Calculated properties

According to rev-vdW-DF2, the lead oxide PbO (Cmc2$_1$, no. 36) (with the lattice vectors of SnO) has a hole mass (harmonic mean over directions) of 1.494 m_e. According to RPBE, ordered Ba$_2$AsCl$_{0.2}$Br$_{0.8}$ (R$\bar{3}$m, no. 166) (remark: doubtful) has a hole mass (harmonic mean over directions) of 1.570 m_e. According to PBE+SOC, rock-salt KBr (Fm-3m) has a hole mass (harmonic mean over directions) of 1.302 m_e. According to r²SCAN+D3(BJ), orthorhombic SiP$_2$ (Pbam, no. 55) (sheared by +4.5% between the [010] and [001] axes) has a hole mass (harmonic mean over directions) of 0.685 m_e, an energy relative to the unstrained cell of 0.634 meV/atom and a shear stress of 0.185 GPa. At the r2SCAN level, ordered Sr$_{0.5}$Ca$_{0.5}$SnO$_3$ (P4/mmm, no. 123) (remark: doubtful) shows a hole mass (harmonic mean over directions) of 1.037 m_e. According to PBE+D3(BJ), InGaAl4P6 (C222) (+1.5% uniaxial strain along [010]) has a hole mass (harmonic mean over directions) of 0.298 m_e. According to PBE, the magnesium mercury zinc telluride MgHgZnTe$_3$ (P3m1, no. 156) has a hole mass (harmonic mean over directions) of 0.125 m_e. According to mBJ, the lithium iron fluoride LiFeF$_4$ (I4$_1$/amd, no. 141) (pressurized to 5 GPa) (remark: not the ground state; doubtful) has a hole mass (harmonic mean over directions) of 2.579 m_e. According to GFN1-xTB (tight binding), GeSi5 (Pmma) (-2.4% uniaxial strain along [010]) (remark: doubtful: the gap is so narrow that the bands may be inverted) has a hole mass (harmonic mean over directions) of 0.279 m_e. At the PBEsol level, MgGeNP (P3m1, no. 156) (-1% uniaxial strain parallel to [11$\bar{2}$0]) shows a hole mass (harmonic mean over directions) of 0.315 m_e, an energy relative to the unstrained cell of 0.822 meV/atom and a uniaxial stress, positive in tension of -1.569 GPa. At the PBE level, the yttrium scandium indium nitride YSc$_6$InN$_8$ (Cmmm, no. 65) ((001) in-plane biaxial strain of +4.5%, no out-of-plane cell relaxation) shows a hole mass (harmonic mean over directions) of 0.379 m_e, an energy relative to the unstrained cell of 63.61 meV/atom and a mean in-plane stress, positive in tension of 17.07 GPa. At the PBE level, HfGeO$_4$ (I$\bar{4}$m2, no. 119) shows a hole mass (harmonic mean over directions) of 4.131 m_e. According to PBEsol, the potassium lanthanum hafnium oxide KLaHfO$_4$ (P4/nmm, no. 129) (remark: doubtful) has a hole mass (harmonic mean over directions) of 6.230 m_e. According to r²SCAN+D3(BJ)-ATM, α-LiSiNO (-3.6% uniaxial strain parallel to [010]) has a hole mass (harmonic mean over directions) of 2.243 m_e, an energy relative to the unstrained cell of 6.666 meV/atom and a uniaxial stress, positive in tension of -6.314 GPa. At the PBE level, ordered PbZr$_{0.5}$Ti$_{0.5}$O$_3$ (Pmm2, no. 25) (-1% uniaxial strain parallel to [001]) (remark: doubtful) shows a hole mass (harmonic mean over directions) of 0.568 m_e. According to LDA (VWN), O3-NaCoO2 (R-3m) (at 5 GPa) has a hole mass (harmonic mean over directions) of 3.410 m_e.